Calculated properties

Ca3LaFe4C4 (space group I4mm), -0.5% biaxial strain in the (100) plane
functional: DFT (r2SCAN)
remark: without LO-TO splitting
highest-frequency Γ mode without LO–TO splitting: 636 1/cm

In2Ga3As2Sb3 (space group Imm2)
functional: PET-MAD-S 1.6 (machine-learned potential)
remark: without LO-TO splitting
highest-frequency Γ mode without LO–TO splitting: 237 1/cm